Simulation summary

Compound, Symmetry, System, Functional, Remark, Surface energy [J/m2]
InAu₈, No. 12, "(100) facet, 12.9 Å film", DFT (LDA), doubtful: it includes the strain energy of another functional's geometry, 1.7
PdRh₄Ti₅, No. 123, "(101) facet, 11.5 Å film", DFT-PBEsol, -, 2.4
Pt₃IrSb₈, No. 148, "(0001) facet, 3.7 Å film", vdW-DF2, doubtful: it includes the strain energy of another functional's geometry, 0.3
Cu₈Ag, No. 148, "(0001) facet, 18.8 Å film", EAM (force field), -, 1.3